1. tetragonal AgInS$_2$, -1% [110] uniaxial strain: r2SCAN m$_e$* 0.13 m₀
2. Ag2GeS3 [Cc], -1.5% biaxial strain in the (001) plane: LDA m$_e$* 0.09 m₀
3. Li3SbO4 [I4/mmm], on the lattice of Li3UO4: TM m$_e$* 0.50 m₀
4. BiInS$_3$ [R3m]: r²SCAN+D3(BJ) m$_e$* 0.26 m₀
5. α-cristobalite SiO2 [P41212], +2.25% shear strain between [001] and [100]: r2SCAN m$_e$* 0.53 m₀; vs experiment: SiO2 (amorphous): electron mass 0.5 m_e (film, tunnelling effective mass, thermally grown thin oxide, Fowler-Nordheim tunnelling)
6. Mg$_2$HfZrN$_4$ [P2/m]: HSE06 (remark: doubtful) m$_e$* 0.35 m₀
7. CsHgN3O6 [R3], -4.5% biaxial strain in the (0001) plane, other dimensions held: PBEsol+D3(BJ) m$_e$* 0.48 m₀
8. InGaAl5P7 [R3m], +2% biaxial strain in the (0001) plane, other dimensions held: r²SCAN+rVV10 m$_e$* 0.35 m₀
9. PbMgSSe [Cm]: PBEsol m$_e$* 0.19 m₀
10. CsNbS3 [Amm2]: r2SCAN (remark: doubtful: it relaxed to a cell whose proportions differ from the given one's by over 8%) m$_e$* 0.67 m₀
11. Ga$_2$Se$_2$Te [I4$_1$md], (001)-plane biaxial strain: -1.5%: r2SCAN (remark: doubtful) m$_e$* 0.38 m₀
12. Mg$_4$Zn$_3$CdSe$_8$ [C2], +4.5% [001] uniaxial strain: HSE06 m$_e$* 0.17 m₀